Al6O in R-3m, N substituting for O, 1 in 4; r2SCAN; energy of substitution: 3.47 eV
HgPb3S4 in Pm-3m; WC; N(E) within ~0.4 eV of EF: 0.168 states/eV per atom
α-GeTe, Sb_Te center, under +1.6% of biaxial strain in the (0001) plane, 1 in 16; AM05; computed max. energy gap near EF: 0.233 eV; computed energy gap between occupied and unoccupied states: 0.000 eV; vs lab value: undoped GeTe (R3m): optical gap = 0.8 eV (crystalline, approximate absorption edge, probably Burstein-shifted above the true gap)
(111) cubic CdF2 surface, 9.5 Å film; PBEsol; ionization potential: 8.25 eV; vs lab value: CdF2 (Fm-3m): ionisation energy = 11.7 eV (photoemission threshold, UPS)
fluorite-type PtAl2 in Fm-3m, (110) surface, 8.3 Å film; optB86b-vdW; work function φ: 4.60 eV
Si2GeSn in P3m1, (11-20) surface, 6.2 Å film, hydrogen-capped; PBE; E_vac − E_CBM: 3.11 eV
Sc2SeTeS, two-dimensional structure; PBE (remark: doubtful); ionization potential: 5.71 eV
InAl3N4 in P3m1, (11-20) surface, 8.0 Å film; HSE06@PBE; ionization potential: 6.14 eV
InGaAl2O6 in Cm; MACE-MPA-0 (machine-learned potential); shear modulus (VRH average): 65.27 GPa; Hill-averaged Young's modulus: 171.3 GPa; νH: 0.312; speed of sound (longitudinal, polycrystalline): 6.926 km s⁻¹; isotropic aggregate VS: 3.621 km s⁻¹; Debye characteristic temperature from elastic data: 539.7 K
(100) Cu3Ti-type Cu3Sn surface, 8.5 Å film; PET-MAD-S 1.6 (machine-learned potential); surface energy σ: 1.07 J/m^2
TaNb3C3 in R3m, W_Ta center, 1 in 4; AM05 (remark: doubtful: it includes the strain energy of another functional's geometry); energy of substitution: 0.98 eV
GaAlAs2 in P3m1; PBEsol; unit cell dimension a: 4.010 angstrom; c: 19.81 angstrom
(100) LaScAl2O6 surface in Imm2, 5.3 Å film; PBE (remark: doubtful: the cells may differ in a second way, such as a distortion that only some of them made, so their differences needn't come from the stated change); E_vac − E_CBM: 1.87 eV
WSnTe4 in Imma; LAK (remark: doubtful: it includes the strain energy of another functional's geometry); formation energy from the elements: 0.09 eV per atom
(111) cuprite Cu2O surface, 9.8 Å film; PBEsol; computed lowest direct bandgap: 0.579 eV; vs lab value: bulk Cu2O (cuprite, Pn-3m): band gap = 2.06 eV
(110) NaAgO surface in I4/mmm, 19.9 Å film; PET-OMAD-S+D3(BJ) (machine-learned potential); surface energy σ: 0.64 J/m^2
(11-20) CoAl3 surface in R-3m, 8.4 Å film; EAM (force field); surface energy σ: 1.82 J/m^2
Hg5S3Se2 in R3m; PBEsol; unit cell dimension a: 4.229 angstrom; c: 51.91 angstrom; D_calc: 7.787 g cm⁻³; mean nearest-neighbour distance: 2.578 angstrom; closest atom–atom distance: 2.536 angstrom
W2TeSSe2 in Pm; r²SCAN+rVV10; computed band gap: 0.89 eV
HfZrO4 in Pban, Bi substituting for Zr, 1 in 4; HSE06@PBE; computed max. energy gap near EF: 4.213 eV; computed energy gap between occupied and unoccupied states: 0.821 eV; total spin magnetic moment of the cell: 0.999 Bohr magnetons; largest single-site spin moment (m_max): 0.161 Bohr magnetons
Cs4Tl3InI8 in P-3m1; PBE; V/N: 52.3 Å^3/atom
(11-20) SrCdSnH2 surface in P3m1, 7.1 Å film; r2SCAN; computed lowest direct bandgap: 0.888 eV
(110) zinc-blende SiC surface, 20.1 Å film, hydrogen-capped; r2SCAN; computed lowest direct bandgap: 1.989 eV; vs lab value: bulk SiC (cubic, F-43m): smallest direct gap = 6.0 eV (300 K)
Zr3Au4Pb2 in P-62m; optB88-vdW; N(E) within ~0.4 eV of EF: 0.522 states/eV per atom